amorphous InGaZnO4 with 6.9 OH per nm², N atom (in C6H16HfN2; bonded to 2 C and Hf) of the adsorbed product of the step O-H* + O-Hf(NEtMe)3* → (O)2Hf(NEtMe)2* + HNEtMe (earlier: Hf(NEtMe)4 binds at O-H and loses NEtMe as HNEtMe), coverage 0.86 per nm² by r²SCAN on r²SCAN+rVV10 geometries (remark: one small patch, and a learned potential made the glass; the surface is metastable, as it has a lower form; the product may have lower forms) => initial-state Bader charge of N (no core hole) -1.30 e, net Bader charge of the core-ionized nitrogen atom, core-hole charge included -1.21 e, Bader electrons gained by the adsorbate upon core-hole creation (overestimates the charge transfer) 0.24
aqueous oxidation of the Si-H bond in Si(OH)3-H by H2O2 with HCl, 3 additional explicit waters, 1 M preassociated etchant, alternative (not the lowest) path, multistep oxidation by DLPNO-CCSD(T)/CBS//B3LYP-D4 plus ωB97M-V/SMD solvation (remark: this method missed its lab check) => Gibbs free energy barrier at 25 °C (largest rise from the reactants or any preceding minimum) 111.5 kJ mol⁻¹
ordered AlSb0.125As0.875 (No. 216), sodium interstitial (Na_i), ordered phase of the alloy, optimal growth conditions for incorporation, Na chemical potential -0.66 eV relative to its elemental reference by r²SCAN with HSE06 band edges + a hydrogenic model with r²SCAN's band mass (remark: a lower state may be missing; not checked against measurements) => formation energy E_f of the defect with charge 0 for a Fermi level at the top of the valence band 1.99 eV
cleavage of AlCl3* into AlCl2* + Cl* on an Al3Ti(110) slab terminated by Al and pre-covered by 8.6 CH3 per nm², simulation cell of 1.4 nm² in the surface plane by optB88-vdW//rev-vdW-DF2 (remark: the same calculation in rev-vdW-DF2 missed its lab check on clean surfaces' barriers; the layer has a lower arrangement that the search missed; the barrier may be far too high, as the path may not begin at the reactant's lowest pose; the surface itself rearranges; counts from the reactant's rearranged layer; the top may be too high, as its layer is in a higher form than the reactant's; the layer is metastable; only an estimate, as no saddle converged) => transition-state energy referenced to the vapor-phase reactant 1.52 eV
single Pt atom adsorbed at a close-packed step of Ag(100) by PBEsol (remark: the same calculation in r2SCAN+rVV10 missed its lab check on barriers; the adatom is metastable, as it's lower once it enters or rearranges the surface) => activation energy for adatom hopping on the upper terrace 1.125 eV, hopping activation energy along the base of the step 0.607 eV, E_a for step descent by hopping (initial state at the upper step edge) 1.517 eV, additional step-edge barrier for hopping down, taken as descent saddle energy minus terrace saddle energy 0.392 eV, activation energy for step descent via the exchange mechanism, starting at the upper edge 0.418 eV, Ehrlich–Schwoebel barrier for exchange (step-descent saddle energy minus terrace saddle energy) -0.708 eV
diamond cubic silicon (No. 227), substitutional germanium paired with the copper interstitial (Ge_Si–Cu_i), M_tot = 0 μ_B at q = +1, M_tot = 1 μ_B at q = 0 by HSE06 (remark: depends on the cell's size) => donor level (+1/0) above E_v 1.05 eV, donor level (+1/0) below E_c 0.09 eV
reaction Ru(C6H6)(chd)* → Ru(cyclo[CH2CHCHCHCHCH])(C6H6)* + H* on Ru(10-15) precovered with 5.9 O per nm², 1.69 nm² cell, chd: 1,3-cyclohexadiene by optB88-vdW//rev-vdW-DF2 (remark: the same calculation in rev-vdW-DF2 missed its lab check on clean surfaces' barriers; the barrier may be far too high, as the path may not begin at the reactant's lowest pose; the layer rearranges into a higher form than its reference, and a lower one may exist; the search may have missed a lower arrangement of the layer; the barrier may be too low, as DFT didn't follow the whole path) => transition-state energy referenced to the vapor-phase reactant -2.64 eV
ZrF4(100) in the β phase, ligand transfer F* + SiCl4 → Cl* + SiFCl3, which hands Cl to a top Zr atom (originally bonded to 6 F; already with 2 Cl in place of as many F), lateral cell area of 1.54 nm² by RPBE//r²SCAN+rVV10 (remark: not checked against measurements; includes a rearrangement after desorption; other bonds change too) => product desorption energy -1.72 eV
PZT 50/50 (Pb2ZrTiO6) (No. 160), silver atom occupying a zirconium lattice site (AgZr) by G₀W₀@r²SCAN + r²SCAN relaxation energies (remark: less sure for a partly filled d or f shell; the host's gap is unsure; a doubtful quasiparticle; not converged with the cell's size; not checked against measurements) => transition level (+3/0) above E_v 0.66 eV
reaction Al(EtCp)Cl2* → AlCl2* + (EtCp)* on Al-terminated Ni2Al3(10-11) by RPBE//rev-vdW-DF2 (remark: this method puts whole depositions too far uphill) => ΔE_r (each adsorbed species calculated separately) -0.26 eV
rutile GeO2 (P42/mnm), interstitial Au, with the pure elements as reservoirs by rev-vdW-DF2 with HSE06 band edges (remark: a lower state may be missing; not checked against measurements) => ΔH_f (E_F = E_VBM + E_g/2) 8.00 eV, equilibrium charge state for a mid-gap Fermi level 1 e
ordered AlSb0.75As0.25 (No. 215), nitrogen interstitial (N_i), ordered phase of the alloy, optimal growth conditions for incorporation, N chemical potential -2.87 eV relative to its elemental reference by r²SCAN+rVV10 with HSE06 band edges (remark: a lower state may be missing; not checked against measurements) => formation energy E_f of the defect with charge +1 for a Fermi level at the top of the valence band 3.73 eV, formation energy E_f of the defect with charge 0 for a Fermi level at the top of the valence band 4.02 eV, formation energy E_f of the defect with charge -1 for a Fermi level at the top of the valence band 5.00 eV, formation energy E_f of the defect with charge -2 for a Fermi level at the top of the valence band 6.33 eV, formation energy E_f of the defect with charge -3 for a Fermi level at the top of the valence band 7.12 eV, ΔH_f (E_F = E_VBM + E_g/2) 4.02 eV